Calculated properties

When Ca3ReO6 in P21/c is calculated with DFT-HSE06, the density of states within about 0.4 eV of the Fermi level is 0.005 states/eV per atom and the largest spin moment on one atom is 0.521 μB.
When the (10-11) surface of Na2Li2PbSb2 in #166 (film 8.4 angstroms in thickness) is calculated with DFT-PBEsol, the electron affinity is 3.3 eV.